Compound	System	Functional	Remark	log10 of an upper bound on the high-pressure rate constant in s⁻¹ at 200 °C	log10 of an upper bound on the high-pressure rate constant in s⁻¹ at 300 °C	log10 of an upper bound on the high-pressure rate constant in s⁻¹ at 400 °C
gas-phase reaction [Lu(NEt2)3]2 → 2 Lu(NEt2)3	-	a collision-limit estimate on ωB97M(2)//PBE0-D3(BJ)	not checked against measurements	-5.5	-0.7	2.6
gas-phase reaction [ZnH(NMe2)]2 → 2 ZnH(NMe2)	-	a collision-limit estimate on r2SCAN-D4//PBE0-D3(BJ)	not checked against measurements	3.8	6.4	8.1
gas-phase reaction GeH2(NH2Me) → GeH2 + MeNH2	-	a collision-limit estimate on ωB97M-V//PBE0-D3(BJ)	not checked against measurements	5.6	7.6	9.0
the gas-phase reaction HfCl3(NiPr2) → HfCl3 + NiPr2	-	a collision-limit estimate on ωB97M-V//PBE0-D3(BJ)	not checked against measurements	-24.9	-17.1	-11.6
gas-phase reaction GaH2(OEt) → GaH2 + OEt	-	a collision-limit estimate on PBE0-D3(BJ)	not checked against measurements	-22.3	-15.2	-10.2
gas-phase reaction ScCp2(NiPr2) → ScCp2 + NiPr2	-	a collision-limit estimate on r2SCAN-D4//PBE0-D3(BJ)	not checked against measurements	-9.4	-4.1	-0.4
gas-phase reaction TaI2 → TaI + I	-	a collision-limit estimate on PBE0-D3(BJ)	not checked against measurements; a ground state's spin is unsure; spin-orbit coupling is treated only roughly	-27.9	-20.2	-14.8
the gas-phase reaction Zn(NMe2)2 → Zn(NMe2) + NMe2	-	a collision-limit estimate on ωB97M(2)//PBE0-D3(BJ)	not checked against measurements	-13.0	-7.2	-3.1
gas-phase reaction TiEt(NMe2)3 → TiEt(NMe2)2 + NMe2	-	a collision-limit estimate on ωB97M(2)//PBE0-D3(BJ)	not checked against measurements	-18.8	-12.0	-7.2
gas-phase reaction BMe2(OEt) → BMe(OEt) + Me	-	a collision-limit estimate on ωB97M-V//PBE0-D3(BJ)	not checked against measurements	-29.2	-20.8	-14.9
the gas-phase reaction CuCp(CNMe) → CuCp + CNMe	CNMe: methyl isocyanide	a collision-limit estimate on ωB97M(2)//PBE0-D3(BJ)	not checked against measurements	-9.9	-5.2	-1.9
the gas-phase reaction MoCl3(OH)2 → MoCl2(OH)2 + Cl	-	a collision-limit estimate on CCSD(T)//PBE0-D3(BJ)	not checked against measurements	-8.9	-4.4	-1.2